DFT results

formula & symmetry & functional & result \\
\hline
Na5AuO2Se & P4/mmm & r²SCAN & m_e* in the ab plane 0.65 mₑ; electron effective mass along the c axis 2.4 mₑ \\
CuMn2SnCl8 & P2/m & r²SCAN+U & DOS(E_F) (with SOC) 0.27 per eV per atom \\